Calculations on the third transition state in the aqueous cleavage of the Si-N bond of SiF3-N(SiH3)2 (a cluster model of silicon nitride) by HF with H3O⁺ (3 further explicit waters, etchant at 1 mol/L, its parts already together, associative path; at this point: Si-N breaks) with ωB97M-V/SMD//B3LYP-D4 yield a WBI of the Si–N bond to the leaving group of 0.12, an intrinsic atomic orbital (IAO) charge on the Si center of 2.14 e and a q_IAO(leaving N) of -1.17 e.
With ωB97M-V/SMD//B3LYP-D4, we obtain for the second intermediate in the aqueous cleavage of the Si-N bond of Si(NHSiH3)(OH)2-NHSiH3 (a cluster model of silicon nitride) by HF with H3O⁺ (3 further explicit waters, etchant at 1 mol/L, its parts already together, associative path; at this point: adduct) a WBI of the Si–N bond to the leaving group of 0.45, an intrinsic atomic orbital (IAO) charge on the Si center of 1.88 e, a q_IAO(leaving N) of -0.93 e and a Wiberg bond index (WBI) for the new Si-F bond of 0.58.
With ωB97M-V/SMD//B3LYP-D4, we obtain for the second intermediate in the aqueous cleavage of the Si-N bond of Si(NH2)3-NH2 (a cluster model of silicon nitride) by OH⁻ with N(CH3)4⁺ (3 further explicit waters, etchant at 1 mol/L, its parts already together, associative path; at this point: adduct) a WBI of the Si–N bond to the leaving group of 0.29, an intrinsic atomic orbital (IAO) charge on the Si center of 1.72 e, a q_IAO(leaving N) of -0.78 e and a Wiberg bond index (WBI) for the new Si-O bond of 0.64.
With ωB97M-V/SMD//B3LYP-D4, we obtain for the initial intermediate in the rupture of the Si-N bond of Si(NH2)2F-NHSiH3, a molecular model of silicon nitride, by the OH⁻ anion in water (2 further explicit waters, etchant at 1 mol/L, associative path; at this point: adduct) a WBI of the Si–N bond to the leaving group of 0.72, an intrinsic atomic orbital (IAO) charge on the Si center of 1.79 e, a q_IAO(leaving N) of -1.19 e and a Wiberg bond index (WBI) for the new Si-O bond of 0.56.
With ωB97M-V/SMD//B3LYP-D4, we obtain for the third intermediate in the aqueous cleavage of the Si-N bond of Si(NH2)F2-NH2 (a cluster model of silicon nitride) by water (helped by H3PO4) (3 further explicit waters, etchant at 1 mol/L, associative path; at this point: adduct) a WBI of the Si–N bond to the leaving group of 0.47, an intrinsic atomic orbital (IAO) charge on the Si center of 1.90 e and a q_IAO(leaving N) of -0.76 e.
Calculations on the second intermediate in the aqueous cleavage of the Si-N bond of Si(OH)F2-NHSiH3 (a cluster model of silicon nitride) by H3PO4 (3 further explicit waters, etchant at 1 mol/L, associative path; at this point: adduct) with ωB97M-V/SMD//B3LYP-D4 yield a WBI of the Si–N bond to the leaving group of 0.46, an intrinsic atomic orbital (IAO) charge on the Si center of 1.96 e and a q_IAO(leaving N) of -0.95 e.
With ωB97M-V/SMD//B3LYP-D4, we obtain for the third intermediate in the aqueous cleavage of the Si-N bond of SiF3-N(SiH3)2 (a cluster model of silicon nitride) by HO2⁻ (keeping its O-O bond) (3 further explicit waters, etchant at 1 mol/L, associative path; at this point: adduct) a WBI of the Si–N bond to the leaving group of 0.37, an intrinsic atomic orbital (IAO) charge on the Si center of 1.91 e and a q_IAO(leaving N) of -1.10 e.
Calculations on the third intermediate in the aqueous cleavage of the Si-N bond of Si(NH2)3-NHSiH3 (a cluster model of silicon nitride) by water (helped by H3PO4) (3 further explicit waters, etchant at 1 mol/L, associative path; at this point: adduct) with ωB97M-V/SMD//B3LYP-D4 yield a WBI of the Si–N bond to the leaving group of 0.78, an intrinsic atomic orbital (IAO) charge on the Si center of 1.74 e, a q_IAO(leaving N) of -1.18 e and a Wiberg bond index (WBI) for the new Si-O bond of 0.72.
Calculations on the first transition state in the aqueous cleavage of the Si-N bond of Si(NH2)3-NHSi(NH2)3 (a cluster model of silicon nitride) by F⁻ (3 further explicit waters, etchant at 1 mol/L, associative path; at this point: Si-F forms) with ωB97M-V/SMD//B3LYP-D4 yield a WBI of the Si–N bond to the leaving group of 0.74, an intrinsic atomic orbital (IAO) charge on the Si center of 1.72 e, a q_IAO(leaving N) of -1.20 e and a bond order (Wiberg) of the nascent Si–F bond of 0.19.
With ωB97M-V/SMD//B3LYP-D4, we obtain for the intermediate in the aqueous cleavage of the Si-N bond of Si(NH2)3-NHSiH3 (a cluster model of silicon nitride) by water (helped by NH3) (3 further explicit waters, etchant at 1 mol/L, associative path; at this point: adduct) a WBI of the Si–N bond to the leaving group of 0.71, an intrinsic atomic orbital (IAO) charge on the Si center of 1.70 e, a q_IAO(leaving N) of -1.18 e and a Wiberg bond index (WBI) for the new Si-O bond of 0.46.
Calculations on INT2 on the aqueous-phase pathway for Si–N bond breaking by HF in the Si(NH2)F2-NH2 cluster model of silicon nitride (3 further explicit waters, etchant at 1 mol/L, associative path; at this point: adduct) with ωB97M-V/SMD//B3LYP-D4 yield a WBI of the Si–N bond to the leaving group of 0.76, an intrinsic atomic orbital (IAO) charge on the Si center of 1.92 e, a q_IAO(leaving N) of -1.02 e and a Wiberg bond index (WBI) for the new Si-O bond of 0.72.
Calculations on the first transition state (TS1) along the pathway by which HF breaks the Si–N bond of Si(NH2)3-N(CH3)SiH3 (a cluster representing SiCN) in water (3 further explicit waters, etchant at 1 mol/L, associative path; at this point: Si-F forms) with ωB97M-V/SMD//B3LYP-D4 yield a WBI of the Si–N bond to the leaving group of 0.74, an intrinsic atomic orbital (IAO) charge on the Si center of 1.73 e, a q_IAO(leaving N) of -1.02 e and a bond order (Wiberg) of the nascent Si–F bond of 0.16.
Calculations on the sixth transition state in the aqueous cleavage of the Si-N bond of Si(NHSiH3)2(NH2)-NH2 (a cluster model of silicon nitride) by water (helped by H2PO4⁻) (3 further explicit waters, etchant at 1 mol/L, associative path; at this point: Si-N breaks) with ωB97M-V/SMD//B3LYP-D4 yield a WBI of the Si–N bond to the leaving group of 0.12, an intrinsic atomic orbital (IAO) charge on the Si center of 1.79 e and a q_IAO(leaving N) of -0.84 e.
With ωB97M-V/SMD//B3LYP-D4, we obtain for the second intermediate in the aqueous cleavage of the Si-N bond of Si(NH2)3-N(SiH3)2 (a cluster model of silicon nitride) by HF2⁻ with NH4⁺ (3 further explicit waters, etchant at 1 mol/L, its parts already together, associative path; at this point: adduct) a WBI of the Si–N bond to the leaving group of 0.74, an intrinsic atomic orbital (IAO) charge on the Si center of 1.78 e, a q_IAO(leaving N) of -1.33 e and a Wiberg bond index (WBI) for the new Si-F bond of 0.49.
With ωB97M-V/SMD//B3LYP-D4, we obtain for the second transition state in the aqueous cleavage of the Si-N bond of Si(CH2SiH3)(OH)2-NHSiH3 (a cluster model of SiCN) by acid hydrolysis with H3O⁺ (3 further explicit waters, etchant at 1 mol/L, associative path; at this point: Si-N breaks and H transfer) a WBI of the Si–N bond to the leaving group of 0.34, an intrinsic atomic orbital (IAO) charge on the Si center of 1.76 e and a q_IAO(leaving N) of -0.95 e.
Calculations on the fourth transition state in the aqueous cleavage of the Si-N bond of Si(NH2)3-NHSi(CH3)3 (a cluster model of SiCN) by HF (3 further explicit waters, etchant at 1 mol/L, associative path; at this point: Si-N breaks) with ωB97M-V/SMD//B3LYP-D4 yield a WBI of the Si–N bond to the leaving group of 0.11, an intrinsic atomic orbital (IAO) charge on the Si center of 1.84 e and a q_IAO(leaving N) of -1.00 e.
With ωB97M-V/SMD//B3LYP-D4, we obtain for the fifth intermediate in the aqueous cleavage of the Si-N bond of Si(NHSiH3)2(OH)-NHSiH3 (a cluster model of silicon nitride) by HF with H3PO4 (3 further explicit waters, etchant at 1 mol/L, its parts already together, associative path; at this point: adduct) a WBI of the Si–N bond to the leaving group of 0.82, an intrinsic atomic orbital (IAO) charge on the Si center of 1.81 e, a q_IAO(leaving N) of -1.17 e and a Wiberg bond index (WBI) for the new Si-F bond of 0.49.
Calculations on the third TS of H2F3⁻-induced Si–N bond scission in aqueous Si(NHSiH3)2F-NHSiH3 (a molecular model of silicon nitride) (3 further explicit waters, etchant at 1 mol/L, associative path; at this point: Si-N breaks) with ωB97M-V/SMD//B3LYP-D4 yield a WBI of the Si–N bond to the leaving group of 0.16, an intrinsic atomic orbital (IAO) charge on the Si center of 1.91 e and a q_IAO(leaving N) of -0.99 e.
With ωB97M-V/SMD//B3LYP-D4, we obtain for the fifth transition state in the aqueous cleavage of the Si-N bond of Si(NH2)3-NH2 (a cluster model of silicon nitride) by HF with acetic acid (3 further explicit waters, etchant at 1 mol/L, its parts already together, associative path; at this point: H transfer) a WBI of the Si–N bond to the leaving group of 0.45, an intrinsic atomic orbital (IAO) charge on the Si center of 1.77 e and a q_IAO(leaving N) of -0.75 e.
With ωB97M-V/SMD//B3LYP-D4, we obtain for the first intermediate (INT1) in the aqueous reaction of H3PO4 with Si(NH2)2F-N(SiH3)2 (silicon nitride cluster model, Si-N scission) (3 further explicit waters, etchant at 1 mol/L, associative path; at this point: adduct) a WBI of the Si–N bond to the leaving group of 0.75, an intrinsic atomic orbital (IAO) charge on the Si center of 1.81 e, a q_IAO(leaving N) of -1.32 e and a Wiberg bond index (WBI) for the new Si-O bond of 0.49.
With ωB97M-V/SMD//B3LYP-D4, we obtain for the first transition state in the aqueous cleavage of the Si-N bond of Si(OSiH3)2(OH)-NHSiH3 (a cluster model of silicon oxynitride) by HF (3 further explicit waters, etchant at 1 mol/L, associative path; at this point: Si-F forms and H transfer) a WBI of the Si–N bond to the leaving group of 0.79, an intrinsic atomic orbital (IAO) charge on the Si center of 1.85 e, a q_IAO(leaving N) of -1.19 e and a bond order (Wiberg) of the nascent Si–F bond of 0.22.
Calculations on the third intermediate in the aqueous cleavage of the Si-N bond of Si(NH2)2(OH)-NHSiH3 (a cluster model of silicon nitride) by HF with acetic acid (3 further explicit waters, etchant at 1 mol/L, its parts already together, associative path; at this point: adduct) with ωB97M-V/SMD//B3LYP-D4 yield a WBI of the Si–N bond to the leaving group of 0.66, an intrinsic atomic orbital (IAO) charge on the Si center of 1.80 e, a q_IAO(leaving N) of -1.20 e and a Wiberg bond index (WBI) for the new Si-F bond of 0.47.
Calculations on the second transition state in the aqueous cleavage of the Si-N bond of Si(NH2)2(OH)-NHSiH3 (a cluster model of silicon nitride) by water (helped by H2SO4) (3 further explicit waters, etchant at 1 mol/L, its parts already together, associative path; at this point: H transfer) with ωB97M-V/SMD//B3LYP-D4 yield a WBI of the Si–N bond to the leaving group of 0.81, an intrinsic atomic orbital (IAO) charge on the Si center of 1.79 e and a q_IAO(leaving N) of -1.18 e.
With ωB97M-V/SMD//B3LYP-D4, we obtain for the third intermediate in the aqueous cleavage of the Si-N bond of Si(NH2)3-NHSiH3 (a cluster model of silicon nitride) by water (helped by H2PO4⁻) (3 further explicit waters, etchant at 1 mol/L, associative path; at this point: adduct) a WBI of the Si–N bond to the leaving group of 0.42, an intrinsic atomic orbital (IAO) charge on the Si center of 1.73 e, a q_IAO(leaving N) of -0.95 e and a Wiberg bond index (WBI) for the new Si-O bond of 0.71.
With ωB97M-V/SMD//B3LYP-D4, we obtain for the first transition state for cleavage of the Si-N bond in the silicon nitride cluster model Si(NH2)(OH)2-NH2 by aqueous OH⁻ (3 further explicit waters, etchant at 1 mol/L, associative path; at this point: Si-O forms and H transfer) a WBI of the Si–N bond to the leaving group of 0.80, an intrinsic atomic orbital (IAO) charge on the Si center of 1.82 e, a q_IAO(leaving N) of -1.06 e and a bond order (Wiberg) of the nascent Si–O bond of 0.15.
Calculations on the fourth intermediate in the aqueous cleavage of the Si-N bond of Si(SiH3)(NH2)2-NHSiH3 (a cluster model of silicon-rich nitride) by HF with H3O⁺ (3 further explicit waters, etchant at 1 mol/L, its parts already together, associative path; at this point: adduct) with ωB97M-V/SMD//B3LYP-D4 yield a WBI of the Si–N bond to the leaving group of 0.43, an intrinsic atomic orbital (IAO) charge on the Si center of 1.45 e and a q_IAO(leaving N) of -0.91 e.
Calculations on the fourth transition state in the aqueous cleavage of the Si-N bond of Si(NH2)3-NHSi(OH)3 (a cluster model of silicon nitride) by HF2⁻ (3 further explicit waters, etchant at 1 mol/L, associative path; at this point: Si-N breaks) with ωB97M-V/SMD//B3LYP-D4 yield a WBI of the Si–N bond to the leaving group of 0.18, an intrinsic atomic orbital (IAO) charge on the Si center of 1.81 e and a q_IAO(leaving N) of -1.01 e.
With ωB97M-V/SMD//B3LYP-D4, we obtain for the fifth transition state in the aqueous cleavage of the Si-N bond of Si(NHSiH3)(NH2)2-NHSiH3 (a cluster model of silicon nitride) by HF with H3O⁺ (3 further explicit waters, etchant at 1 mol/L, its parts already together, associative path; at this point: Si-N breaks) a WBI of the Si–N bond to the leaving group of 0.05, an intrinsic atomic orbital (IAO) charge on the Si center of 1.83 e and a q_IAO(leaving N) of -1.03 e.
Calculations on the first intermediate in the aqueous cleavage of the Si-N bond of SiF3-NHSiH3 (a cluster model of silicon nitride) by HF2⁻ with NH4⁺ (3 further explicit waters, etchant at 1 mol/L, its parts already together, associative path; at this point: adduct) with ωB97M-V/SMD//B3LYP-D4 yield a WBI of the Si–N bond to the leaving group of 0.75, an intrinsic atomic orbital (IAO) charge on the Si center of 2.00 e and a q_IAO(leaving N) of -1.19 e.
With ωB97M-V/SMD//B3LYP-D4, we obtain for the second intermediate (INT2) in Si-N bond cleavage by HF2⁻(aq) in silicon nitride represented by the cluster Si(NH2)F2-NH2 (3 further explicit waters, etchant at 1 mol/L, associative path; at this point: adduct) a WBI of the Si–N bond to the leaving group of 0.46, an intrinsic atomic orbital (IAO) charge on the Si center of 1.96 e and a q_IAO(leaving N) of -0.79 e.
With ωB97M-V/SMD//B3LYP-D4, we obtain for the first transition state for cleavage of the Si-N bond in the silicon nitride cluster model Si(NH2)(OH)2-N(SiH3)2 by aqueous OH⁻ (3 further explicit waters, etchant at 1 mol/L, associative path; at this point: Si-O forms and H transfer) a WBI of the Si–N bond to the leaving group of 0.67, an intrinsic atomic orbital (IAO) charge on the Si center of 1.80 e, a q_IAO(leaving N) of -1.33 e and a bond order (Wiberg) of the nascent Si–O bond of 0.18.
Calculations on the fourth transition state in the aqueous cleavage of the Si-N bond of Si(NH2)2F-NHSiH3 (a cluster model of silicon nitride) by acid hydrolysis with H3O⁺ (6 further explicit waters, etchant at 1 mol/L, associative path; at this point: Si-O forms) with ωB97M-V/SMD//B3LYP-D4 yield a WBI of the Si–N bond to the leaving group of 0.71, an intrinsic atomic orbital (IAO) charge on the Si center of 1.82 e, a q_IAO(leaving N) of -1.20 e and a bond order (Wiberg) of the nascent Si–O bond of 0.18.